V<sub>4</sub>Al<sub>3</sub>(100) surface in I4/mmm, 7.8 Å film / HSE06 hybrid DFT / density of states within about 0.2 eV of the Fermi level: 0.484 states/eV per atom
Ti<sub>2</sub>InN in R-3m, Sn<sub>In</sub>, 1 in 7 / mBEEF / density of states within about 0.4 eV of the Fermi level: 0.583 states/eV per atom